DFT results

[r²SCAN] baddeleyite-type hafnia, F–S complex (F_i–S_O) (remark: S_O–F_i can rearrange into a lower defect; F_i can rearrange into a lower defect): association energy (energy released on pairing) for (S_O-F_i)^{+1} from S_O^{+2} + F_i^{-1} = 1.91 eV, association energy (energy released on pairing) for (S_O-F_i)^{-1} from S_O^{0} + F_i^{-1} = 0.47 eV